DFT results

Calculations on the (110) surface of Ba3Pd2Ge4 (C2/m) (4.0 Å film) with DFT-r2SCAN yield a mean distance to the nearest neighbour of 2.627 Å, a distance between the film's outermost nuclei of 2.811 Å and a shortest distance between two atoms of 2.300 Å.
With PET-OMat-S (machine-learned potential), we obtain for a neutral Au_Ni center in tetragonal ZnAu2Ni (P4/mmm) (32 atoms per supercell, pure elements as reference) a formation energy of 0.1 eV.
With PBEsol+SOC, we obtain for a neutral P_Te center in tetragonal UPTe (I4/mmm) (calculated in a cell of 30 atoms) (remark: doubtful) a density of states within about 0.4 eV of the Fermi level of 1.634 states/eV per atom, a net spin moment of the cell of 9.4 μB, a largest spin moment on one atom of 0.987 μB and a largest orbital moment on one atom, in size of 1.486 μB.
With DFT-r2SCAN, we obtain for a (100)-oriented surface of tetragonal SnSrS2F (P4/nmm) (5.8-Å-thick slab) a surface energy of 0.6 J/m².
With DFT-PBEsol, we obtain for a (100)-oriented surface of tetragonal Rh2Mg2Sr (P4/mbm) (7.8-Å-thick slab) a computed band gap of 0.0 eV.
Calculations on a Te_S center (3-fold site) in monoclinic Zn2PbCs2S4 (C2/m) (sublattice concentration 1/12) with r²SCAN+rVV10 (remark: doubtful: it includes the strain energy of another functional's geometry) yield a substitution energy of 0.9 eV.
With DFT (LDA), we obtain for a Ge_I center in orthorhombic KIO2F2 (potassium difluoroiodate) (Pca2_1) (sublattice concentration 1/4) a net spin moment of the cell of 1 μB and a largest spin moment on one atom of 0.324 μB.
Calculations on rhombohedral GaInSSe2 (R3m) with vdW-DF2 yield a shear modulus (Hill average) of 12.87 GPa, a Young's modulus (Hill average) of 33.36 GPa, an elastic constant C11 of 71.58 GPa, an elastic constant C12 of 24.78 GPa, an elastic constant C13 of 9.92 GPa and an elastic constant C33 of 34.51 GPa.
Calculations on a (11-20)-oriented surface of rhombohedral AuSr2N (R-3m) (5.7-Å-thick slab) with vdW-DF2 yield a work function of 3.3 eV.
With r²SCAN+D4, we obtain for a Cl_F center (5-fold site) in tetragonal CuRb2F5 (P4/mmm) (sublattice concentration 1/20) a substitution energy of 2.3 eV.
Calculations on Ag2TcBr6 (R-3) with optB88-vdW yield a volume of 27 Å³ per atom.
Calculations on a (100)-oriented surface of tetragonal Co2CaSi2N (I4/mmm) (7.4-Å-thick slab) with DFT-PBEsol yield a density of states within about 0.2 eV of the Fermi level of 0.737 states/eV per atom.
With MACE-MPA-0 (machine-learned potential), we obtain for monoclinic Al2CoMnAg4S8 (C2) a formation energy of -0.5 eV per atom.
With MS1, we obtain for P substituting for O (site 2 of 2) in Ca2MgO3 (Immm) (1 in 15) a net spin moment of the cell of 1 μB and a largest spin moment on one atom of 0.283 μB.
Calculations on a neutral Ge vacancy (site 1 of 6) in Sn5Ge6Si5 (P3m1) (64-atom cell, from the pure elements) with SevenNet-l3i5 (machine-learned potential) yield a formation energy of 2.7 eV.
Calculations on a (11-20) surface slab of Al4Ni2RhIr (≈8-Å-thick layer, film plane {110} in the underlying cubic frame) with DFT-PBEsol yield a work function of 4.9 eV.
Calculations on a (001)-oriented surface of monoclinic Al4Cu2Co (C2/m) (8.0-Å-thick slab) with DFT-HSE06 yield a work function of 3.9 eV.
Calculations on orthorhombic Ni2RhSc3Ge3 (Amm2) with DFT (LDA) yield a computed band gap of 0.0 eV.
Calculations on monoclinic ordered SnS1.2Se0.8 (C2/m) with DFT (LDA) yield a hole mass (harmonic mean over directions) of 0.686 m_e.
With B3PW91, we obtain for monoclinic Sc2Ba2O5 (C2/c) a computed widest gap near the Fermi level of 5.158 eV and a computed gap between filled and empty levels of 5.158 eV.
With DFT-HSE06, we obtain for a neutral Rh interstitial in Rb2KRhCl6 (P-3m1) (30-atom cell) (remark: doubtful) a computed widest gap near the Fermi level of 1.075 eV.
Calculations on the (010) surface of YPtAl (Pnma) (4.4 Å film) with vdW-DF2 (remark: doubtful: it includes the strain energy of another functional's geometry) yield a surface energy of 1.2 J/m².
Calculations on a (11-20)-oriented surface of rhombohedral Ni2PtCo4 (R3m) (5.1-Å-thick slab) with DFT-r2SCAN yield a magnetic moment of 1.4 μB per atom.
Calculations on a neutral H_i center in trigonal IrWNbO9 (P3) (36 atoms per supercell, pure elements as reference) with PET-OMAD-S (machine-learned potential) yield a formation energy of -1.7 eV.
Calculations on tetragonal AlIn2Mg9 (P4/mmm) with r²SCAN+SOC yield a density of states within about 0.4 eV of the Fermi level of 0.376 states/eV per atom.
Calculations on Nb2CrPt9 (P4/mmm) with MS0 yield a density of states within about 0.4 eV of the Fermi level of 0.518 states/eV per atom, a spin polarisation near the Fermi level of 26.70 % and a largest spin moment on one atom of 3.511 μB.
With DFT-HSE06, we obtain for trigonal Ag2CaS2 (P-3m1) a computed smallest direct gap of 1.841 eV.
With optB86b-vdW, we obtain for a Sn_Hf center in cotunnite hafnium dioxide (sublattice concentration 1/8) (remark: doubtful: it includes the strain energy of another functional's geometry) a substitution energy of 6.3 eV.
Calculations on a (010)-oriented surface of monoclinic In2Rb2As2O (C2/m) (10.7-Å-thick slab) with DFT-HSE06 yield a computed smallest direct gap of 1.399 eV.
Calculations on a (110)-oriented surface of monoclinic NbP2 (niobium diphosphide) (C2/m) (12.0-Å-thick slab) with DFT-PBEsol yield a surface energy of 1.8 J/m².
With DFT-r2SCAN, we obtain for a (11-20)-oriented surface of hexagonal MoZnN2 (P6_3mc) (7.2-Å-thick slab) an electron affinity of 3.8 eV.
Calculations on a S_As center (next to 3 Al and 1 In) in orthorhombic Al3In4As7 (Imm2) (sublattice concentration 1/14) with DFT (LDA) (remark: doubtful: it includes the strain energy of another functional's geometry) yield a substitution energy of -0.1 eV.